Computed values

glassy InGaZnO4, O atom (bonded to 1 In, 1 Ga and 2 Zn at 1.83 to 2.28 Å), pristine, quenched model 2 by HSE06 on r2SCAN geometries (remark: such values missed their lab check; a learned potential made the glass) => quadrupole coupling C_Q of ¹⁷O 2.20 MHz
hydroxylated wurtzite ZnO(0001), with 5.6 bridging OH per nm², surface O atom (bonded to H and 2 Zn; accepting an H bond from O; 0.2 Å above the adsorbate-free surface's top heavy atom; one of 2 alike) beside reacted InMe3 (split into C2H6In (on O) and CH3 (on Zn)), coverage 0.92 per nm² by HSE06 ΔSCF on r2SCAN+rVV10 geometries (remark: its lab check passed, but had no case like this; the slab has an unscreened polarization field; the slab's own field lowers the top's lines by roughly 0.2 eV against the substrate's; other products may be lower) => core-level O 1s binding energy (from the vacuum level of the adsorbate-free surface, calibrated to one measured line) 534.44 eV, core-level O 1s binding-energy shift (relative to the substrate's own line) 1.32 eV
monoclinic HfO2 (P21/c), film constrained in plane to the (101) net of the polar phase, biaxially strained by -1%, in its own energetically favored orientation by PBEsol (remark: not checked against measurements; the monoclinic phase is strongly distorted; functionals disagree widely) => mean static permittivity (at fixed strain) 42.0, static permittivity normal to the film (at fixed strain, with its long axis at about 45° to the film's normal, its twofold axis in the film's plane and the normal within its acute angle) 28.6, lowest principal static permittivity (at fixed strain) 16.6, middle principal static permittivity (at fixed strain) 27.1, highest principal static permittivity (at fixed strain) 82.4
antipolar Pbca-HfO2 with 3.12% of the host cations replaced by calcium and 1.56% of the oxygen sites left vacant to compensate, in-plane lattice fixed to the polar phase's (111) plane at +1% biaxial strain, most stable orientation of this phase, one Hf31CaO63 special quasirandom structure by r2SCAN+rVV10 => volume per cation site 33.60 Å³, mean in-plane stress (positive if tensile) 4.9 GPa
reaction MoH* → Mo* + H* on Mo/N-terminated β-Mo2N(001) by RPBE//rev-vdW-DF2 (remark: this method puts whole depositions too far uphill) => reaction energy (each species adsorbed separately) 0.26 eV
wurtzite AlN with Ca on 16.7% of the cation sites and Si on 16.7% of the cation sites, (0001) film at +2% biaxial strain, one quasi-random Al32Ca8Si8N48 cell by HSE06 on r2SCAN+rVV10 geometries (remark: this method missed its lab check) => calculated band gap (counting any defect levels) 3.50 eV
H-terminated Si(110) except at the reaction site, reaction F* + H* → HF(g) (recombinative desorption) at two bonded surface atoms (Si-F and Si-H), 1.25 nm² simulation cell by transition-state theory on HSE06-D3(BJ)//r2SCAN+rVV10 (remark: r2SCAN+rVV10 missed its lab check on barriers; the products lie above the transition state) => log10 of the rate constant of crossing the barrier in s⁻¹ (400 °C) -8.9, log10 of the rate constant of crossing the barrier in s⁻¹ (600 °C) -3.8, log10 of the rate constant of crossing the barrier in s⁻¹ (800 °C) -0.6, log10 of the rate constant of crossing the barrier in s⁻¹ (1000 °C) 1.6
the reaction Ru(cod)(CO)3* → Ru(cyclo[CCH2CH2CHCHCH2CH2CH])(CO)3* + H* on Ru(0001), cod: 1,5-cyclooctadiene by optB88-vdW//rev-vdW-DF2 (remark: the same calculation in rev-vdW-DF2 missed its lab check; a ligand is bound by another atom than usual) => activation barrier from the adsorbed reactant 0.51 eV